Simulation summary

1. Ag at the (101̄2)[12̄10] symmetric tilt grain boundary in hcp Ru, sitting substitutionally on Ru positions, solute excess counted as 5.84 solute atoms per nm²: r²SCAN shortest Ag-Ru contact 2.65 Å, shortest Ag–Ag interatomic distance 2.70 Å, Bader-analysis charge state of the silver solute (negative = electrons gained) -0.03 e, GB expansion along the plane normal, referenced to the clean GB 0.22 Å